Simulation summary

## Sc7Co2S2 (Imm2), (010) surface, 6.8 Å film
r2SCAN results
E_surf: 1.99 J m-2

## Ca5Zn4Ga(101) surface (P4/mmm), 7.1 Å thick film
vdW-DF results
remark: doubtful: it includes the strain energy of another functional's geometry
E_surf: 1.02 J m-2

## Ta5Mo2(0001) surface (R-3m), 13.0 Å thick film
HISS results
remark: doubtful: it includes the strain energy of another functional's geometry
E_surf: 3.87 J m-2

## SrPt2In3 (Cmcm), (110) surface, 6.7 Å film
PET-MAD-S 1.6 (machine-learned potential) results
E_surf: 0.77 J m-2

## GdPd2Si(100) surface (Pnma), 7.3 Å thick film
HSE06 results
remark: doubtful: it includes the strain energy of another functional's geometry
E_surf: 1.62 J m-2

## CaBi(10-10) surface (P63/mmc), 8.4 Å thick film
HSE06 results
remark: doubtful: it includes the strain energy of another functional's geometry
E_surf: 0.47 J m-2

## YbHg2(10-11) surface (P6/mmm), 10.6 Å thick film
PET-OMat-S (machine-learned potential) results
E_surf: 0.68 J m-2

## LuScO2 (R-3m), (11-20) surface, 5.2 Å film
LDA results
remark: doubtful: it includes the strain energy of another functional's geometry
E_surf: 1.39 J m-2